Relaxed structures from a DFT study of P on Ga's site at the Ga core of the 90° Shockley partial in GaAs (F-43m)

They can include metastable forms and reference structures, such as a clean host or a free molecule. Learned potentials proposed many of the starting structures, and made any amorphous part.

The defect in the dipole's cell (As288Ga287P, charge +2), relaxed in r2SCAN:
576
Lattice="19.6274 -19.6999 0.0151 21.968 19.6999 -0.0305 0 0 16.0337" pbc="T T T"
As 20.428 -16.822 0.01
Ga 22.717 -15.992 0.011
As 15.678 -13.53 0.01
As 22.617 -13.536 0.007
Ga 17.997 -12.707 0.011
As 10.978 -10.255 0.02
As 17.965 -10.244 0.007
Ga 20.286 -9.434 0.005
As 20.323 -6.973 0.005
As 27.198 -6.991 -0.001
Ga 15.696 -6.156 0.001
Ga 22.641 -6.153 0.001
Ga 29.503 -6.206 0.019
Ga 8.591 -6.124 0.014
As 8.49 -3.663 0.014
As 15.832 -3.688 0
As 22.764 -3.692 -0.001
As 29.56 -3.748 0.012
Ga 3.804 -2.866 0.015
Ga 18.201 -2.875 -0.001
As 18.566 -0.428 0
Ga 1.1 0.419 0.021
As 35.445 2.825 0.003
As 14.356 2.937 0.005
As 21.158 2.879 -0.005
Ga 16.692 3.724 0.004
Ga 23.492 3.717 -0.007
Ga 37.755 3.711 -0.013
As 30.603 6.104 0.03
As 16.69 6.161 0.006
As 23.589 6.169 -0.003
Ga 19 6.978 -0.002
Ga 25.92 6.98 0.001
Ga 32.939 6.954 -0.001
As 12.134 9.405 -0.012
As 19.015 9.425 0.003
As 25.949 9.44 -0.002
Ga 14.428 10.204 0.026
Ga 21.316 10.26 -0.006
Ga 28.274 10.261 0.01
As 21.276 12.715 -0.01
As 28.244 12.726 -0.007
Ga 16.686 13.462 -0.009
Ga 23.579 13.541 -0.013
As 23.469 15.997 -0.022
Ga 18.846 16.798 -0.021
As 3.444 -0.416 0.08
Ga 7.938 0.416 0.065
Ga 30.591 3.618 0.085
As 14.402 12.64 0.069
Ga 31.87 -3.019 0.216
P 13.956 0.636 0.222
As 32.428 -0.63 0.724
Ga 11.458 0.619 1.42
As 34.722 -0.619 1.741
As 12.208 -3.59 1.846
Ga 12.167 -6.082 1.941
Ga 14.622 -2.83 1.941
As 28.79 -0.478 1.949
Ga 24.339 0.43 1.933
As 10.962 2.965 1.886
Ga 8.69 7.016 1.946
As 16.98 -16.815 2.011
Ga 19.283 -15.981 2.016
As 19.166 -13.528 2.013
As 26.038 -13.503 1.989
Ga 14.47 -12.747 2.016
Ga 21.47 -12.711 2.01
As 14.464 -10.262 2.009
As 21.435 -10.256 2.007
As 28.302 -10.257 1.989
Ga 30.612 -9.513 2.002
Ga 9.814 -9.399 2.029
Ga 16.797 -9.434 2.015
Ga 23.736 -9.432 2.006
As 30.604 -7.087 2.008
As 16.838 -6.96 2.018
As 23.766 -6.98 2.005
As 9.818 -6.904 2.015
Ga 19.178 -6.155 2.01
Ga 26.071 -6.175 2.001
As 5.02 -3.669 2.027
As 19.308 -3.692 2.016
As 26.164 -3.719 1.998
Ga 35.103 -3.038 2.008
Ga 21.649 -2.858 2
Ga 28.469 -2.936 2.013
As 21.98 -0.41 1.986
As 15.18 -0.339 1.978
Ga 39.269 0.432 1.971
Ga 17.532 0.463 1.992
As 4.234 2.874 2
As 17.743 2.897 2.022
As 24.645 2.876 1.987
Ga 34.156 3.572 2.008
Ga 20.058 3.72 2.004
Ga 27.019 3.671 1.997
Ga 6.483 3.76 1.966
Ga 13.216 3.801 2.018
As 27.091 6.14 2
As 34.101 6.073 1.995
As 13.277 6.217 1.988
As 20.134 6.166 2.004
Ga 29.439 6.942 2.041
Ga 15.579 6.984 2.015
Ga 22.447 6.997 2.001
As 15.579 9.415 2.025
As 29.461 9.43 2.014
As 22.474 9.451 2.001
Ga 17.871 10.239 2.008
Ga 24.79 10.275 2
As 17.829 12.685 2.006
As 24.759 12.735 1.995
Ga 20.114 13.523 1.996
Ga 27.077 13.57 2.001
As 20.002 15.976 1.983
Ga 22.281 16.817 1.98
As 21.956 19.274 1.985
Ga 32.888 -6.305 2.115
Ga 7.335 -2.793 2.06
Ga 4.644 0.428 2.063
As 31.71 2.77 2.138
As 32.852 -3.875 2.24
As 7.039 -0.338 2.195
Ga 31.034 0.395 2.455
As 11.785 -0.391 3.657
Ga 11.161 -2.798 3.915
As 38.073 -0.43 3.914
Ga 27.648 0.404 3.903
Ga 35.69 0.414 3.879
As 9.844 6.236 3.937
As 20.436 -16.82 4.018
Ga 22.725 -15.99 4.022
As 15.674 -13.541 4.015
As 22.613 -13.54 4.015
Ga 17.995 -12.714 4.015
Ga 24.901 -12.717 4.01
As 10.98 -10.262 4.026
As 17.967 -10.252 4.014
As 24.86 -10.273 4.008
Ga 27.154 -9.477 3.998
Ga 13.303 -9.393 4.005
Ga 20.286 -9.438 4.011
As 20.324 -6.979 4.01
As 27.155 -7.045 4.005
As 13.318 -6.897 3.982
Ga 29.465 -6.338 4.011
Ga 22.638 -6.153 4.007
Ga 15.665 -6.088 4.001
Ga 8.666 -6.013 4.028
As 29.458 -3.923 4.001
As 36.234 -3.77 4.031
As 22.758 -3.697 4.003
As 15.758 -3.594 4.006
As 8.683 -3.5 4.03
Ga 3.779 -2.875 4.019
Ga 25.075 -2.876 3.998
Ga 18.157 -2.844 4.007
As 3.445 -0.42 4.016
As 25.348 -0.423 3.974
Ga 1.123 0.425 3.994
Ga 20.861 0.431 4.006
As 28.153 2.827 4.025
As 14.304 2.896 3.99
As 21.163 2.877 4.006
As 35.416 2.857 3.996
As 7.569 2.995 3.992
Ga 16.605 3.71 4.022
Ga 23.499 3.709 3.996
Ga 37.753 3.7 3.978
Ga 9.841 3.813 3.961
As 16.688 6.154 4.018
As 23.599 6.168 4
Ga 32.941 6.942 4.008
Ga 12.138 7.004 4.003
Ga 18.992 6.973 4.01
Ga 25.931 6.99 4.001
As 12.132 9.43 4.004
As 19.013 9.42 4.008
As 25.969 9.459 4
Ga 14.438 10.192 4.039
Ga 21.312 10.256 4.006
Ga 28.3 10.299 4.01
As 21.271 12.709 4
As 28.301 12.784 3.999
Ga 16.687 13.48 4.018
Ga 23.572 13.535 3.996
As 23.453 15.988 3.987
Ga 18.848 16.818 3.98
As 18.487 -0.399 4.053
Ga 14.046 0.453 4.054
Ga 30.574 3.61 4.133
As 30.598 6.097 4.073
As 14.421 12.619 4.078
Ga 31.666 -3.047 4.244
Ga 8.056 0.605 4.286
As 31.152 -0.642 4.773
Ga 10.293 0.608 5.327
As 28.849 -0.628 5.762
As 34.777 -0.482 5.927
Ga 39.248 0.421 5.927
As 10.947 2.919 5.913
As 16.958 -16.823 6.016
Ga 19.268 -15.991 6.021
As 19.156 -13.534 6.023
As 26.04 -13.502 6.024
Ga 14.507 -12.701 6.019
Ga 21.463 -12.718 6.021
As 21.426 -10.262 6.019
As 28.306 -10.261 6
As 14.482 -10.23 6.006
Ga 30.609 -9.492 6.027
Ga 9.815 -9.399 6.029
Ga 16.807 -9.408 6.009
Ga 23.727 -9.442 6.011
As 30.603 -7.062 6.036
As 23.75 -6.992 6.014
As 9.823 -6.905 6.028
As 16.84 -6.938 5.999
Ga 26.056 -6.204 6.011
Ga 12.166 -6.06 6.007
Ga 19.18 -6.145 6.008
As 26.123 -3.758 6.012
As 4.994 -3.7 6.014
As 19.304 -3.687 6.003
As 12.22 -3.566 6.007
Ga 28.424 -3.033 5.987
Ga 21.645 -2.859 6.005
Ga 35.077 -2.946 6.018
Ga 7.295 -2.812 6.02
As 21.969 -0.412 6.006
Ga 24.297 0.441 5.991
As 4.229 2.88 6.013
As 17.708 2.872 6.02
As 24.623 2.884 6.008
Ga 13.226 3.733 6.001
Ga 20.028 3.7 6.007
Ga 26.982 3.699 6.001
Ga 34.236 3.69 6.038
Ga 6.489 3.76 6.022
As 13.26 6.171 5.998
As 20.129 6.154 6.011
As 27.079 6.16 6.013
As 34.155 6.153 6.011
Ga 8.702 7.004 5.965
Ga 15.558 6.97 6.025
Ga 22.443 6.983 6.005
Ga 29.423 6.971 6.048
As 15.575 9.406 6.04
As 22.471 9.439 6.007
As 29.455 9.449 6.022
Ga 17.871 10.226 6.013
Ga 24.786 10.259 6.005
As 17.839 12.669 6.01
As 24.749 12.718 5.999
Ga 20.116 13.532 6.002
Ga 27.063 13.546 5.998
As 20.004 15.989 5.989
Ga 22.285 16.828 5.99
As 21.975 19.287 5.964
Ga 32.897 -6.294 6.092
Ga 14.626 -2.777 6.055
As 6.746 -0.401 6.094
Ga 4.463 0.418 6.055
Ga 17.329 0.433 6.07
As 32.865 -3.861 6.172
As 14.938 -0.328 6.186
As 31.91 2.823 6.152
Ga 32.551 0.44 6.461
As 10.195 -0.392 7.63
Ga 10.801 -2.78 7.913
As 25.497 -0.42 7.934
Ga 27.896 0.417 7.895
Ga 35.93 0.39 7.883
Ga 9.861 3.776 7.928
As 20.427 -16.822 8.026
Ga 22.716 -15.991 8.026
As 15.678 -13.528 8.027
As 22.619 -13.535 8.024
Ga 17.995 -12.698 8.027
Ga 24.9 -12.677 8.017
As 10.978 -10.252 8.038
As 17.96 -10.231 8.023
As 24.875 -10.235 8.016
Ga 13.309 -9.417 8.014
Ga 20.282 -9.426 8.022
Ga 27.179 -9.438 8.005
As 20.314 -6.965 8.021
As 27.199 -6.992 8.015
As 13.349 -6.94 7.989
Ga 29.505 -6.212 8.036
Ga 8.589 -6.122 8.033
Ga 15.693 -6.131 8.016
Ga 22.634 -6.148 8.018
As 29.562 -3.753 8.029
As 36.226 -3.794 8.005
As 8.496 -3.664 8.033
As 15.82 -3.671 8.012
As 22.754 -3.687 8.015
Ga 3.805 -2.864 8.031
Ga 18.183 -2.863 8.016
Ga 25.078 -2.862 8.008
As 18.529 -0.42 8.015
As 38.227 -0.435 7.967
Ga 1.101 0.419 8.038
Ga 20.854 0.43 7.999
As 35.446 2.826 8.02
As 7.624 2.881 7.999
As 21.148 2.875 8.014
As 28.187 2.856 7.982
As 14.372 3.003 8.015
Ga 23.481 3.714 8.01
Ga 37.757 3.713 8.005
Ga 16.651 3.767 8.02
As 30.602 6.105 8.047
As 9.839 6.206 7.96
As 16.717 6.195 8.024
As 23.586 6.166 8.014
Ga 12.132 6.988 7.998
Ga 19.012 7.001 8.016
Ga 25.917 6.978 8.018
Ga 32.939 6.957 8.016
As 12.133 9.412 8.006
As 19.026 9.443 8.02
As 25.948 9.438 8.015
Ga 14.429 10.209 8.044
Ga 21.324 10.27 8.011
Ga 28.273 10.26 8.027
As 21.28 12.723 8.007
As 28.243 12.724 8.01
Ga 16.687 13.465 8.008
Ga 23.582 13.546 8.004
As 23.47 16 7.995
Ga 18.848 16.8 7.997
As 3.445 -0.414 8.094
Ga 7.904 0.404 8.071
Ga 30.589 3.619 8.101
As 14.403 12.645 8.086
Ga 31.871 -3.021 8.233
Ga 13.889 0.629 8.295
As 32.429 -0.631 8.741
Ga 11.639 0.612 9.305
As 34.722 -0.619 9.758
As 12.23 -3.569 9.866
Ga 24.328 0.43 9.948
As 10.967 2.929 9.908
As 16.982 -16.814 10.028
Ga 19.284 -15.979 10.032
As 19.166 -13.525 10.027
As 26.042 -13.506 10.006
Ga 14.47 -12.743 10.032
Ga 21.471 -12.71 10.025
As 14.463 -10.258 10.025
As 21.434 -10.254 10.022
As 28.303 -10.258 10.005
Ga 30.615 -9.518 10.025
Ga 9.815 -9.393 10.046
Ga 16.793 -9.42 10.034
Ga 23.736 -9.431 10.022
As 30.606 -7.091 10.029
As 23.764 -6.978 10.019
As 9.823 -6.899 10.031
As 16.829 -6.943 10.041
Ga 26.07 -6.175 10.016
Ga 12.169 -6.056 9.958
Ga 19.17 -6.147 10.029
As 5.019 -3.67 10.043
As 19.296 -3.684 10.034
As 26.162 -3.718 10.012
Ga 35.104 -3.038 10.025
Ga 21.638 -2.854 10.019
Ga 28.468 -2.937 10.027
Ga 14.664 -2.805 9.997
As 28.789 -0.48 9.961
As 21.967 -0.407 9.999
Ga 17.5 0.425 10.044
Ga 39.273 0.433 9.99
As 4.231 2.873 10.015
As 17.726 2.876 10.019
As 24.642 2.875 10.002
Ga 34.157 3.573 10.024
Ga 20.032 3.71 10.019
Ga 27.016 3.672 10.013
Ga 6.481 3.756 9.975
Ga 13.202 3.831 9.974
As 27.091 6.14 10.017
As 34.101 6.075 10.011
As 13.273 6.242 10.02
As 20.134 6.161 10.019
Ga 8.696 7.014 9.958
Ga 15.576 6.994 10.025
Ga 22.443 6.994 10.019
As 15.582 9.424 10.043
As 22.474 9.449 10.017
As 29.462 9.431 10.03
Ga 17.873 10.246 10.024
Ga 24.789 10.274 10.018
As 17.831 12.69 10.024
As 24.759 12.734 10.012
Ga 20.116 13.527 10.013
Ga 27.076 13.569 10.017
As 20.003 15.979 10
Ga 22.283 16.819 9.997
As 21.962 19.276 10.005
Ga 32.889 -6.306 10.134
Ga 7.336 -2.796 10.077
As 15.213 -0.398 10.102
Ga 4.64 0.426 10.081
Ga 29.439 6.943 10.057
As 7.027 -0.342 10.212
As 31.71 2.77 10.154
As 32.853 -3.876 10.258
Ga 31.033 0.395 10.468
As 11.746 -0.366 11.641
Ga 11.17 -2.761 11.922
As 38.074 -0.43 11.931
Ga 27.648 0.404 11.916
Ga 35.691 0.414 11.896
Ga 9.84 3.81 11.923
As 20.437 -16.82 12.035
Ga 22.726 -15.991 12.038
As 15.674 -13.541 12.031
As 22.614 -13.541 12.03
Ga 17.995 -12.714 12.03
Ga 24.902 -12.718 12.022
As 10.98 -10.263 12.042
As 17.967 -10.252 12.028
As 24.86 -10.274 12.023
Ga 27.154 -9.477 12.013
Ga 13.302 -9.392 12.021
Ga 20.286 -9.438 12.027
As 20.323 -6.979 12.025
As 27.154 -7.045 12.021
As 13.318 -6.898 11.997
Ga 29.464 -6.338 12.029
Ga 22.638 -6.153 12.022
Ga 15.667 -6.094 12.049
Ga 8.667 -6.009 12.04
As 29.457 -3.923 12.017
As 36.235 -3.771 12.049
As 22.757 -3.697 12.017
As 8.69 -3.497 12.045
Ga 3.781 -2.875 12.035
Ga 25.074 -2.876 12.013
Ga 18.156 -2.847 12.04
As 3.454 -0.419 12.043
As 25.348 -0.423 11.986
Ga 1.13 0.425 12.016
Ga 20.883 0.43 12.04
As 28.153 2.827 12.04
As 14.294 2.883 11.963
As 21.165 2.878 12.017
As 35.416 2.857 12.012
As 7.566 2.996 12.005
Ga 16.592 3.703 12.006
Ga 23.5 3.71 12.011
Ga 37.753 3.7 11.995
As 16.686 6.148 12.026
As 9.841 6.234 11.957
As 23.6 6.169 12.017
Ga 32.941 6.942 12.024
Ga 12.136 6.997 12.028
Ga 18.989 6.971 12.019
Ga 25.932 6.991 12.018
As 12.132 9.425 12.035
As 19.012 9.418 12.023
As 25.97 9.46 12.017
Ga 21.311 10.255 12.021
Ga 28.301 10.3 12.026
As 21.271 12.709 12.017
As 28.302 12.785 12.015
Ga 16.686 13.479 12.036
Ga 23.572 13.535 12.013
As 23.454 15.989 12.004
Ga 18.849 16.818 11.997
As 15.759 -3.606 12.064
As 18.521 -0.404 12.085
Ga 14.013 0.436 12.061
Ga 30.574 3.61 12.149
As 30.598 6.097 12.089
Ga 14.437 10.191 12.056
As 14.42 12.618 12.097
Ga 31.666 -3.047 12.26
Ga 8.041 0.606 12.298
As 31.151 -0.642 12.787
Ga 10.29 0.616 13.303
As 28.849 -0.627 13.777
As 34.775 -0.483 13.943
Ga 39.247 0.42 13.945
As 10.914 2.922 13.913
As 16.958 -16.823 14.033
Ga 19.269 -15.993 14.037
As 19.156 -13.536 14.038
As 26.038 -13.502 14.042
Ga 14.507 -12.705 14.035
Ga 21.463 -12.72 14.036
As 21.426 -10.264 14.034
As 28.304 -10.258 14.018
As 14.482 -10.235 14.021
Ga 30.606 -9.488 14.047
Ga 9.815 -9.402 14.046
Ga 16.812 -9.424 14.031
Ga 23.728 -9.443 14.026
As 16.85 -6.959 14.026
As 23.752 -6.993 14.028
As 9.82 -6.908 14.043
Ga 19.186 -6.154 14.03
Ga 26.057 -6.204 14.027
Ga 12.165 -6.075 14.021
As 26.124 -3.758 14.026
As 4.994 -3.7 14.031
As 19.317 -3.696 14.023
As 12.199 -3.579 14.021
Ga 28.424 -3.031 14.002
Ga 21.657 -2.863 14.025
Ga 35.076 -2.947 14.035
Ga 7.297 -2.818 14.027
As 21.997 -0.417 14.029
Ga 24.317 0.442 14.012
As 4.231 2.879 14.032
As 17.722 2.891 14.014
As 24.628 2.885 14.023
Ga 13.194 3.685 13.951
Ga 20.05 3.709 14.019
Ga 26.986 3.7 14.017
Ga 6.489 3.761 14.032
As 13.266 6.133 14.029
As 20.13 6.159 14.024
As 27.081 6.16 14.03
As 34.154 6.152 14.027
Ga 8.697 7.007 13.974
Ga 15.557 6.956 14.03
Ga 22.445 6.986 14.021
As 22.471 9.44 14.023
As 29.455 9.448 14.038
Ga 17.868 10.219 14.028
Ga 24.787 10.261 14.021
As 17.837 12.663 14.028
As 24.75 12.718 14.016
Ga 20.114 13.528 14.019
Ga 27.065 13.546 14.013
As 20.003 15.986 14.006
Ga 22.284 16.826 14.006
As 21.974 19.286 13.982
As 30.602 -7.06 14.056
Ga 32.896 -6.294 14.11
Ga 14.59 -2.819 14.113
As 6.769 -0.402 14.129
Ga 4.477 0.418 14.085
Ga 17.409 0.464 14.1
Ga 34.236 3.689 14.054
Ga 29.424 6.971 14.065
As 15.572 9.394 14.057
As 32.864 -3.861 14.19
As 31.909 2.822 14.168
As 14.962 -0.306 14.251
Ga 32.55 0.44 14.476
As 10.262 -0.394 15.631
Ga 10.798 -2.803 15.932
Ga 27.905 0.417 15.913
Ga 35.928 0.389 15.899
Ga 9.85 3.793 15.92
Ga 24.897 -12.676 16.033
As 24.873 -10.235 16.033
Ga 13.311 -9.427 16.03
Ga 27.176 -9.437 16.022
As 13.349 -6.951 16.004
As 36.225 -3.797 16.022
Ga 25.086 -2.863 16.026
As 25.509 -0.421 15.955
As 38.224 -0.437 15.982
Ga 20.89 0.432 16.017
As 7.624 2.885 16.019
As 28.19 2.856 15.999
As 9.834 6.216 15.977
Ga 12.131 6.979 16.01
